Computed values

ZnP2 (space group P63/mmc), on the lattice of HgP2 / r2SCAN meta-GGA (remark: doubtful: it relaxed to a cell whose proportions differ from the given one's by over 8%) / density of states within about 0.2 eV of the Fermi energy 0.071 states/eV per atom
Hf2V2CN3 (space group No. 123) / SevenNet-0 (machine-learned potential) / heat of formation -1.18 eV atom⁻¹
Ba2HFI2 (space group No. 115) / vdW-DF2 / directionally averaged hole effective mass (harmonic mean) 1.825 mₑ / Hill-averaged shear modulus G_H 13.78 GPa / isotropic Young's modulus in the Voigt–Reuss–Hill (VRH) scheme 35.17 GPa / elastic stiffness coefficient c11 50.99 GPa / elastic stiffness coefficient c12 20.41 GPa
CoAuIn3 (space group No. 156), P = 6 GPa / DFT (PBEsol) / bulk resistivity × MFP, c direction 30.41 10⁻¹⁶ Ω m²